C (Fd-3m), Mg on C's site next to S on C's site, in its lowest form at each charge | DD-r2SCAN (remark: the spin is unsure) | lowest principal value of the force dipole tensor at defect charge q = +2, Fermi level at the top of the valence band (positive when it dilates the crystal): 30.0 eV | second-largest principal value of the elastic dipole tensor P$_{ij}$ at q = +2 with the Fermi level at the valence band edge (positive sign for expansion): 58.3 eV | maximum principal elastic dipole, charge +2, E$_F$ − E$_{VBM}$ = 0 (positive for expansion): 58.4 eV
ZnSe, gold-for-zinc substitution, in its lowest form at each charge | r2SCAN meta-GGA (remark: not checked against measurements) | algebraically smallest eigenvalue of P$_{ij}$, the elastic dipole tensor, in the 0 charge state (positive if the crystal expands): -0.2 eV | P$_2$ (q = 0), elastic dipole tensor eigenvalue with P$_1$ ≤ P$_2$ ≤ P$_3$ (positive for expansion): 3.6 eV | P$_1$ in the 0 charge state (elastic dipole principal values ordered P$_1$ ≥ P$_2$ ≥ P$_3$, positive for dilatation of the crystal): 3.6 eV